Computed values

compound	space group	system	method	remark	result
Pt2AgZn	#123	at 6 GPa	DFT-HSE06	-	wavenumber of the lowest-lying optical phonon at the Brillouin zone centre (negative if imaginary) 77.14 cm-1
GaGe2Sb	#122	at 3 GPa	DFT-PBEsol	-	wavenumber of the lowest-lying optical phonon at the Brillouin zone centre (negative if imaginary) 47.32 cm-1
Cd3Mg3S4Se2	#156	-	DFT-r2SCAN	-	wavenumber of the lowest-lying optical phonon at the Brillouin zone centre (negative if imaginary) 27.92 cm-1
Ti2FeIr2CuGa2	#115	-	MACE-MPA-0 (machine-learned potential)	-	wavenumber of the lowest-lying optical phonon at the Brillouin zone centre (negative if imaginary) 70.85 cm-1
InRh2NiC	P4/mmm	-	HISS	-	wavenumber of the lowest-lying optical phonon at the Brillouin zone centre (negative if imaginary) 125.3 cm-1
BeHgMnTe3	Imm2	-	revPBE0	not the ground state	wavenumber of the lowest-lying optical phonon at the Brillouin zone centre (negative if imaginary) 29.90 cm-1
Sr2Sc2Si2O	#139	-	SevenNet-l3i5 (machine-learned potential)	-	wavenumber of the lowest-lying optical phonon at the Brillouin zone centre (negative if imaginary) 17.59 cm-1
Zr5In3	#65	-	PET-OMat-S (machine-learned potential)	-	wavenumber of the lowest-lying optical phonon at the Brillouin zone centre (negative if imaginary) 51.75 cm-1
ordered Mg0.625Hg0.375S	#156	-	PET-OMat-S (machine-learned potential)	-	wavenumber of the lowest-lying optical phonon at the Brillouin zone centre (negative if imaginary) 18.86 cm-1
Li3Ag2AuF6	#12	-	r2SCAN+D3(BJ)-ATM	-	wavenumber of the lowest-lying optical phonon at the Brillouin zone centre (negative if imaginary) 75.64 cm-1; average high-frequency dielectric constant 4.084; n_∞ (orientational average) 2.021
PdNiSn4	#123	at 2 GPa	HSEsol	-	wavenumber of the lowest-lying optical phonon at the Brillouin zone centre (negative if imaginary) 80.72 cm-1
MgW2Si2	#127	-	DFT-PBEsol	-	wavenumber of the lowest-lying optical phonon at the Brillouin zone centre (negative if imaginary) 108.7 cm-1